First-principles data

Task: estimate the HSE06 hybrid DFT result for Zr4Si2CN (space group P-3m1) (-2.25% biaxial strain in the (0001) plane, other dimensions held).
Answer: density of states within about 0.2 eV of the Fermi level 0.272 states/eV per atom, energy relative to the unstrained cell 19.54 meV/atom and mean in-plane stress, positive in tension -9.340 GPa

Task: estimate the r2SCAN+rVV10 result for LuMoN3 (space group Ama2).
Answer: formation energy -1.10 eV per atom

Task: estimate the r2SCAN meta-GGA result for In5NP2As2 (space group R3m) (-2.4% biaxial strain in (0001), no Poisson relaxation) (remark: without LO-TO splitting).
Answer: highest zone-center phonon frequency 524 cm⁻¹

Q: What does r2SCAN meta-GGA give for Mg4Cu4AsP3 (space group I4mm)?
A: The density is 4.687 g/cm³, the mean distance to the nearest neighbour is 2.499 Å, the lattice constant a is 5.460 Å, the lattice constant c is 12.34 Å, the mean distance from As to its 9 nearest neighbours is 2.651 Å and the mean distance from P to its 9 nearest neighbours is 2.608 Å.

Task: estimate the SevenNet-0 (machine-learned potential) result for ScIn3Bi2O4 (space group Amm2).
Answer: highest zone-centre vibration of the computed cell 575.7 cm⁻¹

Q: What does WC give for TlAsTe2 (space group R3m) (remark: doubtful: the gap is so narrow that the bands may be crossed or inverted)?
A: The calculated band gap is 0.08 eV.
When TlAsTe2 (amorphous) is measured, the optical gap is 0.62 eV (300 K).

Q: What does TM give for Rb2AuCl (space group Cmcm)?
A: The calculated band gap is 0.23 eV.

Task: estimate the DFT-LDA result for PNO (space group I212121).
Answer: lowest optical phonon at the zone centre (negative if imaginary) 221.9 cm⁻¹, mean electronic relative permittivity 3.220 and long-wavelength refractive index (mean over directions) 1.794

Task: estimate the r2SCAN+D3(BJ) result for Ba2CaZn3O3S3 (space group R3) (-4.5% biaxial strain in the (0001) plane, other dimensions held).
Answer: mean electronic relative permittivity 4.709, long-wavelength refractive index (mean over directions) 2.170 and birefringence (extraordinary less ordinary index) -0.177

Task: estimate the r2SCAN+D3(BJ) result for V3Se2 (space group I4/mmm) (remark: without LO-TO splitting).
Answer: highest zone-center phonon frequency 375 cm⁻¹

Task: estimate the PET-OMat-S+D3(BJ) (machine-learned potential) result for Sr4Te3 (space group R-3m).
Answer: lowest optical phonon at the zone centre (negative if imaginary) 38.57 cm⁻¹

Task: estimate the r2SCAN+SOC result for ScZn2Sb (space group I4/mmm).
Answer: formation energy -0.29 eV per atom